CsRbSnBr$_{2}$Cl$_{4}$ [I-4m2]
functional: rev-vdW-DF2
mean electron mass: 0.51 electron masses

La$_{2}$YScO$_{6}$ [Pm]
functional: DFT-r2SCAN
mean electron mass: 0.69 electron masses

Sn$_{2}$Pt$_{2}$S$_{3}$Se$_{5}$ [Pm]
functional: rev-vdW-DF2
remark: doubtful
mean electron mass: 0.89 electron masses

SrSnO2 [P21/c]
functional: DFT-PBEsol
mean electron mass: 0.66 electron masses

ordered W$_{0.5}$Mo$_{0.5}$O$_{2}$ [Cm]
functional: PBE+D3(BJ)
remark: doubtful
mean electron mass: 0.65 electron masses

TlF-I [P4/nmm], sheet, 1 layer
functional: rev-vdW-DF2
mean electron mass: 0.38 electron masses

ordered GaSe$_{0.5}$S$_{0.5}$ [R3m], atomically thin sheet, 1 layer
functional: PBE+D3(BJ)
mean electron mass: 0.20 electron masses

Rb$_{2}$SnBr$_{3}$Cl$_{3}$ [Fmm2]
functional: PBE+D3
mean electron mass: 0.50 electron masses

PbSeO3 [P21/m], sheet, 3 layers
functional: r2SCAN+rVV10
remark: doubtful
mean electron mass: 1.34 electron masses

WMoS$_{3}$Se [Cm], atomically thin sheet, 1 layer
functional: DFT-r2SCAN
remark: doubtful
mean electron mass: 0.46 electron masses

In$_{2}$AlGaO$_{6}$ [Pm]
functional: DFT-r2SCAN
mean electron mass: 0.26 electron masses

ordered TlCl$_{0.5}$Br$_{0.5}$ [R-3m]
functional: DFT-PBE
remark: doubtful
mean electron mass: 0.31 electron masses

Al$_{5}$InAs$_{5}$P [Cm]
functional: DFT-PBE
remark: doubtful
mean electron mass: 0.10 electron masses

Cs2Tl2Cl3F3 [R3m]
functional: DFT-PBEsol
mean electron mass: 0.59 electron masses

Al$_{2}$HfMoO$_{8}$ [Cm]
functional: WC
mean electron mass: 1.97 electron masses

CdZnAlGa$_{3}$O$_{8}$ [R3m]
functional: DFT-PBEsol
mean electron mass: 0.24 electron masses